[r2SCAN+U+rVV10] VF2 (P21212): formation energy from the elements = -3.0 eV per atom
[r2SCAN+rVV10] potassium arsenite (KAsO2) (Pbcm): formation energy from the elements = -1.7 eV per atom
[DFT (r2SCAN)] Cs2GdMnC6N6 (Fm-3m): formation energy from the elements = -0.5 eV per atom
[DFT (r2SCAN)] Be4SrBaP4 (Cmmm): formation energy from the elements = -0.8 eV per atom
[DFT (r2SCAN)] NiK2Sb2 (Cmcm): formation energy from the elements = -0.3 eV per atom
[r2SCAN+U] Mn2CoF6 (C2/m): formation energy from the elements = -2.7 eV per atom
[r2SCAN+U] MgVP2O7 (C2): formation energy from the elements = -2.7 eV per atom
[DFT (PBE)] Lu6Ni2Sn (Immm): formation energy from the elements = -0.4 eV per atom